First-principles data

r²SCAN gives Na2Si2O5 (space group Aem2) a net magnetization of 0.00 Bohr magnetons per atom.
r²SCAN gives Ir2FeMg (space group Fm-3m) a density of 13.86 g cm⁻³, a decomposition energy (negative if stable) of 11 meV per atom, a cohesive energy of 5.44 eV atom⁻¹ and a total density of states (TDOS) at EF of 0.32 per eV per atom.